First-principles data

## tetragonal MgAg$_2$SiTe$_4$ [I$\bar{4}$2m], -1% (100) biaxial strain
SG4 results
lowest optical phonon frequency at Γ (imaginary shown as negative): 20.91 1/cm

## monoclinic InGaAl2P4 [Cm]
GFN1-xTB (tight binding) results
atomic volume: 23 Å^3/atom

## tetragonal BeZn$_2$CdSe$_4$ [P$\bar{4}$2m]
LDA results
remark: doubtful: it includes the strain energy of another functional's geometry
ΔE$_f$: -0.6 eV/atom

## tetragonal Tl$_2$GeCl$_5$Br [I4mm]
HSE06 results
highest Gamma-point phonon wavenumber of the calculated cell: 310.4 1/cm

## rhombohedral CsNa$_2$YCl$_6$ [R3]
PET-OMAD-S (machine-learned potential) results
atomic volume: 29 Å^3/atom

## tetragonal PdNiSn [P4$_2$/mmc]
AM05 results
remark: doubtful: it includes the strain energy of another functional's geometry
ΔE$_f$: -0.3 eV/atom

## trigonal ScAl$_5$N$_6$ [P3m1]
PBEsol results
lowest optical phonon frequency at Γ (imaginary shown as negative): 85.95 1/cm
mean electronic dielectric constant ε$_∞$: 5.088
orientation-averaged phonon thermal conductivity at room temperature: 98.94 W m⁻¹ K⁻¹
κ$_{ph}$(300 K) perpendicular to the c axis: 129.5 W m⁻¹ K⁻¹
directionally averaged lattice thermal conductivity at room temperature without isotope scattering: 99.03 W m⁻¹ K⁻¹
orientationally averaged refractive index in the long-wavelength limit: 2.256

## orthorhombic Mn$_2$FePd [Pmm2], at a pressure of 4 GPa
PBEsol results
remark: doubtful
lowest optical phonon frequency at Γ (imaginary shown as negative): 136.9 1/cm

## W3N2 [R-3m]
r²SCAN results
DOS within ~0.2 eV of E$_F$: 0.452 states/eV per atom
unscreened plasma energy averaged over polarisation directions: 6.974 eV
Drude ħω_p (ab-plane component): 8.346 eV
c-axis unscreened plasma energy: 2.570 eV
directionally averaged resistivity–mean free path product: 7.807 10⁻¹⁶ Ω m²
in-plane ρ$_0$ × λ (⊥ c): 5.682 10⁻¹⁶ Ω m²

## cubic Ta$_3$VPt$_4$Al$_4$ [P$\bar{4}$3m]
BEEF-vdW results
remark: doubtful: the gap is so narrow that the bands may be inverted
reciprocal of the direction-averaged inverse hole effective mass: 0.187 m₀

## rhombohedral Al$_7$P$_4$Sb$_3$ [R3m]
PET-OMAD-S (machine-learned potential) results
single-crystal elastic constant C44: 29.16 GPa
ν (Hill average): 0.292
Vickers hardness H$_V$ from an empirical formula: 4.791 GPa
polycrystalline P-wave velocity: 5.657 km/s
polycrystalline shear wave velocity: 3.067 km/s
elastic-constant Debye temperature T$_D$: 354.0 K

## Be4Se3O [P-43m]
PET-OMat-S (machine-learned potential) results
atomic volume: 14 Å^3/atom

## YNbO4 [P2/c]
PET-OMAD-S (machine-learned potential) results
bulk elastic modulus: 155 GPa

## rhombohedral AlSiS [R$\bar{3}$m]
optB88-vdW results
ΔE$_f$: -0.7 eV/atom

## cubic HfPdAgSn [F$\bar{4}$3m]
PBEsol results
DOS within ~0.2 eV of E$_F$: 0.361 states/eV per atom
⟨v$_F$⟩: 6.705 10⁵ m/s
single-crystal elastic constant C11: 137.9 GPa
single-crystal elastic constant C12: 141.8 GPa
single-crystal elastic constant C44: 62.76 GPa

## trigonal InGaTe$_2$ [P3m1], +2.4% (0001) biaxial strain
HSEsol results
calculated E$_g$: 0.3 eV